crystal & case & method & remark & result \\
\hline
low-density non-crystalline InGaZnO$_{4}$ (mass density 5.24 g/cm³) & O atom (of those within 4 Å) whose 1s level changes most at an O vacancy (charge 0) & r2SCAN with half a core hole & such values missed their lab check; a learned potential made the glass; some sites aren't minima in HSE06; some sites include a lasting rearrangement of the glass & onset of the O K-edge absorption (where the cross-section reaches 0.25 Mb, with 1 eV broadening, calibrated to ZnO's measured peak, mean over 33 sites) 531.72 eV; onset of the O K-edge absorption (where the cross-section reaches 0.25 Mb, with 1 eV broadening, calibrated to ZnO's measured peak, lowest of 33 sites) 530.64 eV; onset of the O K-edge absorption (where the cross-section reaches 0.25 Mb, with 1 eV broadening, calibrated to ZnO's measured peak, highest of 33 sites) 532.61 eV; scatter (1σ) of the onset of the O K-edge absorption (over 33 sites) 0.56 eV; onset of the O K-edge absorption (where the cross-section reaches 0.25 Mb, with 1 eV broadening, calibrated to ZnO's measured peak, mean over the 4 sites where it's bonded to 1 Ga and 2 Zn) 532.06 eV; onset of the O K-edge absorption (where the cross-section reaches 0.25 Mb, with 1 eV broadening, calibrated to ZnO's measured peak, mean over the 3 sites where it's bonded to 1 Ga and 3 Zn) 532.27 eV \\
amorphous Ga-Zn oxide (Ga:Zn = 5:1) & O atom (neighbours Ga at 1.77 Å (which has 4 O), Ga at 1.79 Å (4 O); 2.09 Å from the defect) at an O vacancy (charge +2; the missing O was bonded to 3 Ga; nearest metals Ga at 1.6 Å, Ga at 2.2 Å, Ga at 2.6 Å, Ga at 3.3 Å and Ga at 3.4 Å), 1 eV broadening, energy scale calibrated to ZnO's measured peak & LAK with a full core hole on r2SCAN geometries & such values missed their lab check; a learned potential made the glass; includes a lasting rearrangement of the glass & onset of the O K-edge absorption (where the cross-section reaches 0.25 Mb) 531.43 eV; centroid of the O K-edge absorption (over 528 to 548 eV) 538.23 eV; peak energy of the O K-edge absorption (the only peak) 534.1 eV \\
amorphous InZnO_x (In/Zn = 2/1) & O atom (neighbours In at 2.07 Å (which has 5 O), In at 2.13 Å (5 O), In at 2.15 Å (6 O)), no defects, quench #3, broadening = 1 eV, energy calibrated to expt. ZnO peak & r2SCAN with a full core hole & such values missed their lab check; a learned potential made the glass & onset of the O K-edge absorption (where the cross-section reaches 0.25 Mb) 531.25 eV; centroid of the O K-edge absorption (over 528 to 548 eV) 538.39 eV; peak energy of the O K-edge absorption (1st of 3 peaks) 533.0 eV; peak energy of the O K-edge absorption (2nd of 3 peaks) 538.3 eV; peak energy of the O K-edge absorption (3rd of 3 peaks) 547.1 eV \\